Simulation summary

Compound & Symmetry & Case & Method & Work function [eV] & measured \\
\hline
Zr2Ge & I4/mcm & (312) surface & DFT (LDA) & 4.0 & - \\
W2Tc3Al(110) slab & P4/mmm, no. 123 & - & DFT-r2SCAN & 4.9 & - \\
V4MoMn(103) slab & P4/mmm, no. 123 & - & DFT-r2SCAN & 4.6 & - \\
Co3Ir(110) slab & Pm-3m, no. 221 & - & DFT-r2SCAN & 4.6 & - \\
Rh2CdGe & P4/mmm & (103) surface & DFT-r2SCAN & 4.4 & - \\
Pd5Te(110) slab & C2/m, no. 12 & - & DFT-r2SCAN & 4.8 & - \\
In2BiSe & P-3m1 & (10-10) surface & r2SCAN+rVV10 & 4.4 & - \\
Zr5Sn3Se(10-12) slab & P6_3/mcm, no. 193 & - & DFT-r2SCAN & 3.6 & - \\
Ca3Zn3Ga8(100) slab & Immm, no. 71 & - & DFT-r2SCAN & 4.0 & - \\
FeRh4Si2(103) slab & Pnma, no. 62 & - & DFT-r2SCAN & 4.6 & - \\
Sc3Ir4Zn & P4/mmm & (103) surface & DFT-r2SCAN & 4.2 & - \\
titanium nitride (TiN) & - & (100) face & r2SCAN+rVV10 & 2.8 & TiN (Fm-3m): work function = 3.9 eV (device electrode) \\